Simulation summary

Crystal & System & Functional & Remark & Result \\
\hline
aqueous acid–base equilibrium [Ce(C$_{6}$H$_{5}$O$_{7}$)(H$_{2}$O)$_{6}$] ⇌ [Ce(C$_{6}$H$_{5}$O$_{7}$)(OH)(H$_{2}$O)$_{4}$]⁻ + H⁺ + H$_{2}$O & ligand, in any protonation state: citrate & r²SCAN-D4/SMD//B3LYP-D4 with 12 explicit outer waters & the same calculation in ωB97M-V/SMD missed its lab check; the method's mean absolute error on like measurements is 2.6 log units; Ce's f orbital was held fixed, which can move it by several kJ/mol & acidity constant pK_a at 25 °C 6.9 \\
second transition state in the aqueous cleavage of the Si-O bond of Si(OSiH3)(OH)F-OSiH3 (a cluster model of SiO2) by HO2⁻ (keeping its O-O bond) & 3 further explicit waters, etchant at 1 mol/L, associative path; at this point: Si-O breaks & ωB97M-V/SMD//B3LYP-D4 & - & Wiberg bond order (WBO) of the silicon–oxygen bond to the leaving group 0.16; IAO charge on the central Si atom 1.94 e; IAO atomic charge on the departing O atom -1.02 e \\